Task: estimate the HSE06@PBE result for a nanosheet of monoclinic In2TeSe in Cm (thickness 1 layer) (remark: doubtful).
Answer: ionization potential 5.98 eV

Q: What does r2SCAN+D3(BJ) give for a nanosheet of monoclinic AlSe in C2/m (thickness 1 layer)?
A: The ionization potential is 5.31 eV.

Q: What does DFT-PBE give for a sheet of 1T-HfSe2 in P-3m1 (1 layer)?
A: The ionization potential is 5.47 eV.

Q: What does DFT-PBEsol give for a slab cut parallel to the (10-10) plane of BaCl2 (t ≈ 14 Å, outermost Cl atoms replaced with Br)?
A: The ionization potential is 6.91 eV.